Calculated properties

crystal & symmetry & system & method & result \\
\hline
CaCu5-type LaCo5 & P6/mmm & (10-11) surface, ending in half a plane of Co over Co and LaCo2 & DFT (r2SCAN) & outer atoms move out from slab middle (Co) -0.18 Å \\
monoclinic Sb$_{2}$Te$_{3}$(20$\bar{1}$) surface & C2/m & Te-terminated, with Sb beneath & r²SCAN+rVV10 & outer atoms move out from slab middle (Te) 0.11 Å \\
tetragonal BaSm$_{2}$PtO$_{5}$(100) surface & P4/mbm & Sm-terminated, with 2 O beneath & DFT (r2SCAN) & outer atoms move out from slab middle (Sm) -0.24 Å \\
cubic Ni$_{2}$FeO$_{4}$(100) surface & Fd$\bar{3}$m & terminated by half a plane of Fe, with Ni$_{2}$O$_{4}$ beneath & DFT (r2SCAN) & outer atoms move out from slab middle (Fe) -1.25 Å \\